First-principles data

With HSE06 on r2SCAN geometries, we obtain for an O atom (bonded to 3 In; 2.57 Å from the defect) at an O vacancy holding one H (charge +1; as H on metal; the missing O was bonded to 3 In and 1 Zn; nearest metals In at 2.2 Å, In at 2.3 Å, Zn at 2.7 Å, In at 2.7 Å and Zn at 3.6 Å) in amorphous In-Ga-Zn oxide (In:Ga:Zn = 10:1:1) (remark: such values missed their lab check; a learned potential made the glass) a C_Q (e²qQ/h) of ¹⁷O of 4.45 MHz.

With r2SCAN ΔSCF on r2SCAN+rVV10 geometries, we obtain for an F atom (in F5Mo; bonded to Mo, and to In of the surface; F-Mo 2.08 Å, F-surface In 2.12 Å) of reacted MoF6 (split into F5MoO (with O from the slab, on In) and F (on In)) on fluorinated bixbyite In2O3(111) surface (3.4 bridging F/nm²) (θ = 0.56 nm⁻²) (remark: not checked against measurements; other products may be lower) a F 1s XPS chemical shift referenced to the F atom bonded to Mo in the free MoF6 molecule of -2.77 eV, an initial-state component of the F 1s binding energy shift with respect to F bound to Mo in gaseous MoF6 of -1.92 eV and a final-state effect on the F 1s core-electron binding energy shift from F bonded to Mo in gaseous MoF6 of -0.85 eV.

With HSE06 on r2SCAN geometries, we obtain for an added Ti atom in a-SiCN:H (H content 21 at.%) (total charge 0, sample mean over the set of cells) (remark: not checked against measurements; the glass is a bond-switching model; a saddle is unconfirmed; the guest binds to a flaw of the glass in some cells; an electronic state is unsure; a lower path may be missing) an energy barrier to migrate 10 Å from the most stable site of 4.22 eV.

With r2SCAN, we obtain for an In atom (bonded to 6 O; 3.97 Å from the defect) at an O vacancy holding one H (charge +1; as H on metal; the missing O was bonded to 2 In and 1 Ga; nearest metals Ga at 1.7 Å, In at 2.4 Å, In at 2.6 Å, In at 3.3 Å and In at 3.6 Å) in amorphous In-Ga-Zn oxide (In:Ga:Zn = 4:1:1) (remark: not checked against measurements; a learned potential made the glass; without the cell's charged background, about 0.2 eV higher per unit of positive charge; with the core hole its sign may differ) an In 1s XPS binding energy shift (initial-state approximation) referenced to the mean of all In sites in the defect-free film of 0.26 eV and a defect-induced initial-state shift in the In 1s binding energy of the same atom of 0.08 eV.

Calculations on a Ga atom (bonded to 4 O; 3.00 Å from the defect) at an O vacancy holding two H (charge 0; as two H on metals; the missing O was bonded to 2 Ga and 1 Zn; nearest metals Ga at 1.7 Å, Zn at 2.6 Å, Ga at 2.6 Å, Ga at 3.1 Å and Ga at 3.1 Å) in In-Ga-Zn oxide (amorphous, 1:2:1 metal atomic ratio) with r2SCAN (remark: not checked against measurements; a learned potential made the glass; includes a lasting rearrangement of the glass; with the core hole its sign may differ) yield a Ga 1s XPS binding energy shift (initial-state approximation) referenced to the mean of all Ga sites in the defect-free film of -0.11 eV and a defect-induced initial-state shift in the Ga 1s binding energy of the same atom of 0.08 eV.

With rev-vdW-DF2, we obtain for an ordered monolayer of the amine C4H11N (R-NH2 → RNH2*, R = butyl) on clean TiN(100) surface (3.2 molecules/nm², 2 per cell) (remark: not checked against measurements) a per-molecule reaction energy ΔEr (from the uncoated surface and gaseous reactant, ΔEr < 0 favorable) of -1.20 eV, a monolayer formation energy per unit area from the uncoated surface and the gas (negative if favourable) of -3.8 eV/nm² and a work function of the bare surface of 3.19 eV.

Calculations on inward diffusion of N at the ferromagnetic Co(0001) surface (the most weakly bound atom of an adsorbed layer of 10.5 N atoms/nm² (5 per cell), with the others left on the surface, from its most stable site on the surface to that up to 2.15 Å deep) with RPBE + harmonic transition-state theory on rescaled rev-vdW-DF2 geometries and vibrations (remark: not checked against measurements; a lower route may have been missed) yield a log10 of the rate coefficient in 1/s at 200 °C of 4.2, a log10 of the rate coefficient in 1/s at 300 °C of 5.7 and a log10 of the rate coefficient in 1/s at 400 °C of 6.8.

Calculations on the band of the bend of CH bonded to two C and Ru (mixed with the C-C stretch of CH bonded to two C and Ru; the 4th highest in wavenumber of 5 such; 2 modes per cell) at the reacting site before the step O-Ru(C5H5)* + HCOOH → O-Ru(O2CH)* + CpH (earlier: RuCp2 binds at O-H and loses Cp as CpH) on α-cristobalite SiO2(101) surface with 4.9 single silanol groups per nm² (lateral cell size 1.6 nm²) with r2SCAN+rVV10 (remark: not checked against measurements) yield an infrared intensity per cell for polarization perpendicular to the surface of 0.8 km/mol.